formula  case  functional  result
Co/Si-terminated CoSi₂(110) with adsorbed CH₃CCHC(CH₃)O  -  rev-vdW-DF2  minimum bond length from adsorbed-species carbon to surface silicon 1.88 angstrom; minimum bond length from adsorbed-species carbon to surface cobalt 2.10 angstrom; minimum bond length from adsorbed-species oxygen to surface silicon 1.74 angstrom; longest carbon-carbon bond length in the adsorbate 1.51 angstrom; d_C–O of the adsorbed species 1.35 angstrom
EtCp adsorbed on Ni/Si-terminated NiSi(111) precovered with 1.3 (EtCp) per nm²  1.54 nm² cell  rev-vdW-DF2  minimum bond length from adsorbed-species carbon to surface silicon 1.94 angstrom; longest carbon-carbon bond length in the adsorbate 1.55 angstrom